Task: estimate the DFT-HSE06 result for calcium- and hafnium-codoped wurtzite Al0.67Sc0.33N, with 2.08% and 2.08% of cation sites occupied, respectively (unstressed, disorder represented by a single Al30Sc16HfCaN48 quasirandom cell) (remark: this method missed its lab check).
Answer: calculated band gap (counting any defect levels) 4.67 eV

Q: What does LAK on r2SCAN geometries give for an O atom (bonded to 2 In and 2 Ga; 2.98 Å from the defect) at an O vacancy (charge 0; the missing O was bonded to 1 In, 1 Ga and 1 Zn; nearest metals Ga at 1.5 Å, Zn at 1.6 Å, In at 2.1 Å, In at 3.2 Å and In at 3.4 Å) in amorphous 4:2:3 indium-gallium-zinc oxide (remark: such values missed their lab check; a learned potential made the glass; the sign means little, as η is near 1)?
A: The quadrupole coupling C_Q of ¹⁷O is 2.23 MHz.

Q: What does DFT-HSE06 give for the V_Ga–B_Ga complex in GaN (charge -1, spin 1, about C1 symmetry, nucleus: Ga with 4 N at 1.92 to 1.95 Å, 3.98 Å from the atom with the most spin) (remark: the sign means little, as η is near 1)?
A: The quadrupole coupling eQVzz/h of ⁶⁹Ga is -9.82 MHz and the field-gradient asymmetry η is 0.92.

Q: What does DFT (LDA) give for polar orthorhombic (Pca21) Hf0.5Zr0.5O2 with Lu on 6.25% of the cation sites and Ta on 6.25% of the cation sites (stress-free, one quasi-random Hf14Zr14Lu2Ta2O64 cell, lowest unconstrained path found for polarization reversal in 32 formula units) (remark: not checked against measurements; its saddle is one of uniform reversal)?
A: The switching barrier is 49.0 meV per formula unit.

Task: estimate the RPBE on r2SCAN+rVV10 geometries result for a shorted capacitor of polar (Pca21) Hf0.5Zr0.5O2 (001) between Mo(110) electrodes (8 cation planes thick, ordered alloy, bcc Mo strained to fit the film, abrupt single-domain model, polarization counted from cubic fluorite, with 1 O added for each outermost cation at its top interface, polarized away from the top interface) (remark: not checked against measurements).
Answer: out-of-plane electric field in the film (negative if it opposes the polarization) -2.8 MV/cm

Task: estimate the rev-vdW-DF2 result for the band of the antisymmetric C-H stretch of CH3 bonded to C (6 modes per cell) at the reacting site after the step O-H* + Hf(NEtMe)4 → O-Hf(NEtMe)3* + HNEtMe on SiO2(101) (α-cristobalite, 4.9 single silanols/nm²) (slab model with a cell area of 1.6 nm²) (remark: not checked against measurements; the product may have lower forms).
Answer: infrared intensity (per cell, field normal to the surface) 42 km/mol

Q: What does rev-vdW-DF2 give for SiH2OC(CF3)(CHC(CF3)(O)) on Rh(211) (remark: some starts fell apart, so it may be short-lived)?
A: The shortest bond from adsorbate O to surface Rh is 2.13 Å, the shortest bond from adsorbate C to surface Rh is 2.08 Å, the shortest bond from adsorbate Si to surface Rh is 2.31 Å, the shortest bond from adsorbate H to surface Rh is 1.68 Å, the longest O-C bond length within the adsorbate is 1.42 Å and the longest C-C bond length within the adsorbate is 1.54 Å.

Task: estimate the r2SCAN with HSE06 band edges result for C_i in alpha-quartz GeO2 (optimal growth conditions for doping, C at 0 eV on a chemical-potential scale where the pure element is 0) (remark: a lower state may be missing; not checked against measurements).
Answer: formation energy with Fermi level at valence band top (charge +2) -2.25 eV, formation energy with Fermi level at valence band top (charge +1) 0.86 eV, formation energy with Fermi level at valence band top (charge 0) 3.21 eV and formation energy with Fermi level in mid gap 3.21 eV

Task: estimate the optB88-vdW//rev-vdW-DF2 result for Ru(dmbd) adsorbed on Al-terminated RuAl(100) (dmbd: 2,3-dimethylbutadiene) (remark: the same calculation in rev-vdW-DF2 missed its lab check).
Answer: formation energy (against Ru(s), CH4(g) and H2(g)) 4.50 eV

Q: What does transition-state theory on r2SCAN+rVV10 give for the reaction OH* + AcOH → OAc* + H2O (AcOH = acetic acid) on OH- and NH-terminated β-Si3N4(0001) (6.0 OH/nm², 6.0 NH/nm²) (1.50 nm² slab cell, gas phase at 10 Pa) (remark: this method missed its lab check on sticking probabilities; the slab has a lower form)?
A: The Arrhenius activation energy of the reaction from the adsorbed state (250 °C) is 1.70 eV, the log10 of the prefactor of the reaction from the adsorbed state in s⁻¹ (250 °C) is 11.5, the log10 of the rate constant of the reaction from the adsorbed state in s⁻¹ (250 °C) is -4.9, the log10 of the reverse rate constant in s⁻¹ (250 °C) is 0.4 and the log10 of the reaction probability per collision (250 °C) is -14.6.

Task: estimate the DD-r2SCAN result for Te on Si's site next to a vacancy of Si in diamond cubic Si in Fd-3m (net spin 2 μB at charge 0 and 1 μB at charge -1) (remark: the spin is unsure).
Answer: mass-weighted displacement ΔQ between the charge states (0/-1) 2.51 amu^½ Å and largest displacement of an atom between the charge states (0/-1) 0.15 Å

Task: estimate the transition-state theory on rev-vdW-DF2//r2SCAN+rVV10 result for the reaction O-H* + Si3H8 → O-SiH(SiH3)2* + H2 on NH2/OH/NH-terminated amorphous Si2N2O (1.7, 3.4 and 3.4 groups/nm², respectively) (1.18 nm² slab cell, gas phase at 10 Pa) (remark: this method missed its lab check on sticking probabilities; its edge-sharing tetrahedra may be unusually reactive; one patch of a glass that a learned potential made; the slab has a lower form).
Answer: log10 of the net rate per site in s⁻¹, ignoring competing reactions (150 °C) -10.6, log10 of the net rate per site in s⁻¹, ignoring competing reactions (250 °C) -8.7, log10 of the net rate per site in s⁻¹, ignoring competing reactions (350 °C) -7.4 and log10 of the net rate per site in s⁻¹, ignoring competing reactions (450 °C) -6.5